First-principles data

cubic LiCa4Rh3H12 [Im-3m, #229] by r2SCAN => magnetic moment 0.0 μB per atom
Hg2BrF3 [P3m1] by r²SCAN+D4 => density 8.09 g/cm³, energy above competing phases 80 meV/atom
orthorhombic LiMgIn [Pnma, #62] by r2SCAN => density 3.93 g/cm³, energy above competing phases 11 meV/atom, cohesive energy 2.15 eV/atom, states at Fermi level 0.20 per eV per atom
cubic PdAlSi [F-43m, #216] by PBE => formation energy -0.5 eV per atom
monoclinic RaPbF4 [Cm, #8] by r²SCAN, harmonic => lowest optical phonon at Γ (negative if imaginary) by r2SCAN 21 cm⁻¹, highest phonon at Γ without the LO shift by r2SCAN 294 cm⁻¹, lowest phonon among the waves that double the cell (negative if imaginary) by r2SCAN -23 cm⁻¹, most imaginary phonon (negative, or 0 if there is none) by r2SCAN -23 cm⁻¹, top of the phonon spectrum by r2SCAN 329 cm⁻¹
monoclinic Ba2ZnO2Br2 [C2/m, #12] by r²SCAN+rVV10 => magnetic moment 0.0 μB per atom
layered LiFeO2 [R-3m, #166] by r²SCAN+U => volume 9 Å³ per atom
ZnCrO4 [Cmcm] by an optimally tuned hybrid with spin-orbit coupling => theoretical band gap 3.7 eV
hexagonal NaTaB4 [P6/mmm, #191] by phonons alone in PBEsol, at 300 K => mean free path of electrons at 300 K 47.3 nm
rhombohedral Zn(NO3)2 [R3, #146] by DD-r²SCANH with spin-orbit coupling => theoretical band gap 7.7 eV
CoNi2Be2Si2 [R-3m] by PBEsol => density 5.75 g/cm³, states at Fermi level 0.25 per eV per atom
monoclinic HgMoO4 [C2/c, #15] by r2SCAN => density 7.24 g/cm³, energy above competing phases -63 meV/atom, cohesive energy 4.49 eV/atom
cubic ScTi3Fe8Si4 [Pm-3m, #221] by r2SCAN (remark: the magnetic order is undecided) => largest atomic moment 0.11 μB, magnetisation 0.04 T, size of the spin polarisation at Fermi level 57 %, lead of parallel spins over the best other order 1 meV per magnetic atom
rhombohedral KLuO2 [R-3m, #166], temperature: 300 by Boltzmann equation in PET-MAD, on a structure that the potential relaxed and DFT didn't => mean lattice thermal conductivity at 300 K by the Boltzmann equation in a learned potential 9.38 W/(m K), lattice thermal conductivity in its best direction at 300 K by the Boltzmann equation in a learned potential 11.89 W/(m K), lattice thermal conductivity in its worst direction at 300 K by the Boltzmann equation in a learned potential 4.36 W/(m K), ratio of the best direction's lattice thermal conductivity to the worst's at 300 K by the Boltzmann equation in a learned potential 2.73, mean lattice thermal conductivity with one isotope of each element at 300 K by the Boltzmann equation in a learned potential 9.42 W/(m K), mean width of the phonons, as a share of their frequency, at 300 K by the Boltzmann equation in a learned potential 2.2 %
rhombohedral LiYS2 [R-3m, #166] by r2SCAN => magnetic moment 0.0 μB per atom
hexagonal YGaSi [P-6m2, #187] by r²SCAN+rVV10 => formation energy -0.7 eV per atom
tetragonal TiPd2Pt [I4/mmm, #139] by r2SCAN => density 12.70 g/cm³, cohesive energy 5.40 eV/atom, states at Fermi level 0.284 per eV per atom
monoclinic KLaF4 [P2_1/m, #11], temperature: 300 by Boltzmann equation in PET-MAD, on a structure that the potential relaxed and DFT didn't => mean lattice thermal conductivity at 300 K by the Boltzmann equation in a learned potential 2.12 W/(m K), lattice thermal conductivity in its best direction at 300 K by the Boltzmann equation in a learned potential 2.88 W/(m K), lattice thermal conductivity in its worst direction at 300 K by the Boltzmann equation in a learned potential 1.31 W/(m K), ratio of the best direction's lattice thermal conductivity to the worst's at 300 K by the Boltzmann equation in a learned potential 2.20, mean lattice thermal conductivity with one isotope of each element at 300 K by the Boltzmann equation in a learned potential 2.12 W/(m K), mean width of the phonons, as a share of their frequency, at 300 K by the Boltzmann equation in a learned potential 4.1 %
orthorhombic KNa2PO4 [Pmn2_1, #31] by r²SCAN+rVV10 => static dielectric constant 6
Th3P4-type Th3As4 by PBEsol => mean linear thermal expansion at 300 K in the full quasi-harmonic approximation by PBEsol 8.7 10⁻⁶/K, share of the other modes' expansion at 300 K that stiffening modes cancel, by PBEsol 0.0 %
tetragonal MgAl2SnAs4 [I-4, #82] by HSE06 => theoretical band gap 1.5 eV
1T-LiTiS2 [P-3m1] by vdW-DF3-opt2 => magnetic moment 0.0 μB per atom
cubic Li2PtGe [F-43m, #216] by r2SCAN => volume 13 Å³ per atom
demicheleite-(I) (BiSI) [Pnma] by r²SCAN+D4 => holes' least distance to the next band, among the states near their edge 0.00 eV, hole mass in the lightest direction 0.98 mₑ, hole mass in the heaviest direction 1.93 mₑ, holes' distance to the next band at their edge 0.12 eV, limited density-of-states mass of the electrons 1.26 mₑ